{"formula": "InRhO3", "sg": "Pnma", "case": "(001) surface, 5.3 Å film", "xc": "DFT-PBEsol", "electron affinity [eV]": 5.10}
{"formula": "(10-11) WTi6O12 surface", "sg": "R-3, no. 148", "case": "11.3 Å film", "xc": "HSE12", "electron affinity [eV]": 3.93}
{"formula": "(001) LaSbO4 surface", "sg": "C2/c, no. 15", "case": "10.2 Å film", "xc": "HISS", "electron affinity [eV]": 2.69}
{"formula": "(100) FeAsSe surface", "sg": "P2_1/c, no. 14", "case": "10.7 Å film", "xc": "DFT-HSE06", "electron affinity [eV]": 4.42}
{"formula": "(100) TaInO4 surface", "sg": "Cmmm, no. 65", "case": "10.1 Å film", "xc": "DFT-HSE06", "electron affinity [eV]": 6.08}
{"formula": "Pt5Se9Te", "sg": "Cm, no. 8", "case": "two-dimensional crystal, 2 layers", "xc": "r2SCAN+rVV10+SOC", "remark": "doubtful", "electron affinity [eV]": 4.79}
{"formula": "(100) ZnCaSrP2 surface", "sg": "Cmc2_1, no. 36", "case": "8.2 Å film", "xc": "SCAN+rVV10", "electron affinity [eV]": 2.74}
{"formula": "(001) SnTiS4 surface", "sg": "P2_1/c, no. 14", "case": "12.2 Å film", "xc": "DFT-HSE06", "electron affinity [eV]": 5.21}
{"formula": "Bi5SbS3Te6", "case": "neutral missing S atom (site 1 of 3) in a sheet, 30-atom cell", "xc": "DFT-r2SCAN", "remark": "doubtful: the cells may differ in a second way, such as a distortion that only some of them made, so their differences needn't come from the stated change", "electron affinity [eV]": 4.13}
{"formula": "ZrTiO4", "sg": "P2/c", "case": "(010) surface, 10.2 Å film", "xc": "DFT-PBEsol", "electron affinity [eV]": 4.78}
{"formula": "Pt2SSe3", "sg": "Pm, no. 6", "case": "two-dimensional crystal, 1 layer", "xc": "r2SCAN+D3(BJ)", "remark": "doubtful", "electron affinity [eV]": 4.59}
{"formula": "InGeI3", "sg": "Cmcm", "case": "(110) surface, 8.3 Å film", "xc": "DFT-HSE06", "electron affinity [eV]": 3.37}
{"formula": "Mg2BN2Br", "case": "thin (010)-oriented layer, about 10 Å thick, with Al for the outermost B", "xc": "DFT-r2SCAN", "electron affinity [eV]": 2.87}
{"formula": "(100) TlCs2Sb surface", "sg": "Imm2, no. 44", "case": "13.8 Å film", "xc": "DFT-r2SCAN", "electron affinity [eV]": 1.48}
{"formula": "(100) Zn3Mg2SSe4 surface", "sg": "Imm2, no. 44", "case": "8.0 Å film", "xc": "DFT-r2SCAN", "electron affinity [eV]": 3.37}
{"formula": "Sn3Ge2S2Se8", "sg": "Cm, no. 8", "case": "two-dimensional crystal, 1 layer", "xc": "sX-LDA", "remark": "doubtful", "electron affinity [eV]": 5.74}
{"formula": "(001) VFrTe2 surface", "sg": "C2/c, no. 15", "case": "5.6 Å film", "xc": "DFT-PBEsol", "electron affinity [eV]": 3.70}
{"formula": "(11-20) NdCsS2 surface", "sg": "R-3m, no. 166", "case": "6.3 Å film", "xc": "DFT-PBEsol", "electron affinity [eV]": 3.05}
{"formula": "(110) MnK2H6 surface", "sg": "Fm-3m, no. 225", "case": "11.4 Å film", "xc": "r2SCAN+rVV10", "electron affinity [eV]": 2.87}
{"formula": "KNaZnO2", "sg": "C2/c", "case": "(110) surface, 9.7 Å film", "xc": "SCAN+rVV10", "electron affinity [eV]": 1.19}
{"formula": "(100) Cd5S4Se surface", "sg": "I-4, no. 82", "case": "9.3 Å film", "xc": "DFT-HSE06", "electron affinity [eV]": 4.42}
{"formula": "Cd3S2Te", "sg": "Imm2", "case": "(010) surface, 19.3 Å film", "xc": "DFT-HSE06", "electron affinity [eV]": 4.10}
{"formula": "(11-20) Ga4NP2Sb surface", "sg": "P3m1, no. 156", "case": "3.8 Å film", "xc": "DFT-r2SCAN", "electron affinity [eV]": 3.54}
{"formula": "(100) HfBa2Se4 surface", "sg": "I4/mmm, no. 139", "case": "7.7 Å film", "xc": "DFT-PBEsol", "electron affinity [eV]": 3.47}
{"formula": "ZnSnAsSb", "sg": "Cc", "case": "(010) surface, 12.9 Å film", "xc": "DFT-r2SCAN", "electron affinity [eV]": 4.44}
{"formula": "SnPS3", "sg": "R-3, no. 148", "case": "two-dimensional crystal, 1 layer", "xc": "DFT-r2SCAN", "electron affinity [eV]": 4.04}
{"formula": "(11-20) ZnCd2MgS4 surface", "sg": "R3m, no. 160", "case": "6.0 Å film", "xc": "DFT-HSE06", "electron affinity [eV]": 3.42}
{"formula": "InBiSb2Te6", "sg": "Pm, no. 6", "case": "two-dimensional crystal, 2 layers", "xc": "rev-vdW-DF2", "remark": "doubtful", "electron affinity [eV]": 5.05}
{"formula": "GaAl4As2Sb3", "sg": "Cm", "case": "(010) surface, 8.4 Å film", "xc": "DFT (LDA)", "electron affinity [eV]": 4.33}
{"formula": "(11-20) Cd2MgSTe2 surface", "sg": "P3m1, no. 156", "case": "11.0 Å film", "xc": "DFT-r2SCAN", "electron affinity [eV]": 3.86}
{"formula": "(010) YbBr2 surface", "sg": "Pbca, no. 61", "case": "13.5 Å film", "xc": "HISS", "electron affinity [eV]": 3.12}
{"formula": "(001) Ag2BaGeS4 surface", "sg": "I222, no. 23", "case": "4.0 Å film", "xc": "DFT (LDA)", "electron affinity [eV]": 3.91}